diindium pentatelluride (space group C2/m, no. 12) by PET-OMAD-S+D3(BJ) (machine-learned potential) -> formation enthalpy -0.16 eV atom⁻¹; vs expt.: In2Te5 (phase not stated): formation enthalpy = -175.3 kJ/mol (298.15 K)
MoBr₂Cl₂ (space group C2/m, no. 12) by rVV10 -> formation enthalpy -0.98 eV atom⁻¹
tetragonal lead tetroxide by LDA (remark: doubtful: it includes the strain energy of another functional's geometry) -> formation enthalpy -1.22 eV atom⁻¹; vs expt.: formation enthalpy = -718.4 kJ/mol (298.15 K)
V10Mn (space group C2/m) by MACE-MPA-0 (machine-learned potential) -> formation enthalpy -0.07 eV atom⁻¹
TaSn3Te5SSe2 (space group Pm) by LDA (remark: doubtful: it includes the strain energy of another functional's geometry) -> formation enthalpy -0.26 eV atom⁻¹
Sc₂ZrCo₃ intermetallic (space group P4/mmm, no. 123) by r2SCAN -> formation enthalpy -0.36 eV atom⁻¹
BaPdSn intermetallic (space group P2₁3, no. 198) by r2SCAN (remark: doubtful: it includes the strain energy of another functional's geometry) -> formation enthalpy -0.81 eV atom⁻¹
cadmium zinc sulfide CdZn₄S₅ (space group Imm2, no. 44) by TM (remark: doubtful: it includes the strain energy of another functional's geometry) -> formation enthalpy -0.73 eV atom⁻¹
La₂Pd₂Si₃Ge (space group Amm2, no. 38) by optB88-vdW (remark: doubtful: it includes the strain energy of another functional's geometry) -> formation enthalpy -0.83 eV atom⁻¹
Cs₂SeS₂ (space group Cmc2₁, no. 36) by MACE-MPA-0 (machine-learned potential) -> formation enthalpy -0.83 eV atom⁻¹
SnGe₂Se₂Te (space group Cmc2₁, no. 36) by vdW-DF2 (remark: doubtful: it includes the strain energy of another functional's geometry) -> formation enthalpy -0.21 eV atom⁻¹
Ca₄Pt₂Pd intermetallic (space group R3̄m, no. 166) by LDA (remark: doubtful: it includes the strain energy of another functional's geometry) -> formation enthalpy -0.78 eV atom⁻¹
Co₂Ni₃Al₂ intermetallic (space group C2/m, no. 12) by HSE06 (remark: doubtful: it includes the strain energy of another functional's geometry) -> formation enthalpy -0.38 eV atom⁻¹
Ti₆NbMoCo₄ intermetallic (space group I4/mmm, no. 139) by N12 -> formation enthalpy -0.25 eV atom⁻¹
Ag₂HgSiOTeSe₂ (space group Cm, no. 8) by HSE06 -> formation enthalpy -0.52 eV atom⁻¹
beryllium monoxide (space group F4̄3m, no. 216) by r2SCAN -> formation enthalpy -2.97 eV atom⁻¹; vs expt.: BeO (P63mc): formation enthalpy = -611 kJ/mol, or -3.17 eV/atom (from combustion enthalpy of the element)
Sc2O (space group I41/amd) by MACE-MPA-0 (machine-learned potential) -> formation enthalpy -2.06 eV atom⁻¹
YRu₂GeSi (space group I4mm, no. 107) by r2SCAN -> formation enthalpy -0.85 eV atom⁻¹
Ag₂Al₂S₃Te (space group C2, no. 5) by LDA -> formation enthalpy -0.68 eV atom⁻¹
Heusler VNi₂Ga by r2SCAN -> formation enthalpy -0.30 eV atom⁻¹
LaPdIn₄ intermetallic (space group Cmcm, no. 63) by PET-OMat-S (machine-learned potential) -> formation enthalpy -0.55 eV atom⁻¹
Co₄Pt₅Cu intermetallic (space group Cm, no. 8) by PET-OMat-S (machine-learned potential) -> formation enthalpy -0.01 eV atom⁻¹
Gd₂Co₂B₃C (space group P1, no. 1) by PET-OMat-S (machine-learned potential) -> formation enthalpy -0.32 eV atom⁻¹
VNi3 (space group Pmmn) by PET-OMat-S (machine-learned potential) -> formation enthalpy -0.25 eV atom⁻¹